Compound  Symmetry  Functional  Remark  Result
Ni8Ga2P  Immm, no. 71  r2SCAN  -  absorption cross section per particle volume (C_abs/V) for a small sphere immersed in water, 400 to 700 nm 21 μm²/μm³; absorption cross section per particle volume (C_abs/V) for a small sphere immersed in water, 700 to 1350 nm 4.6 μm²/μm³
TiVO4  C2221, no. 20  r²SCAN+U  -  average spin moment per V atom including induced moments 1 Bohr magnetons
Eu3Ni4Ga4  I-43m  r2SCAN  -  compression modulus 86 GPa
La2Pd4AlSi3  P-4m2  r2SCAN  metallic, and in good metals electrons carry most of the heat  Pugh ratio (K/G) 2.70; longitudinal sound velocity vL 5.06 km s⁻¹; vt 2.52 km s⁻¹; Debye-averaged speed of sound 2.82 km s⁻¹; ΘD 317 K; κL,min 0.80 W/mK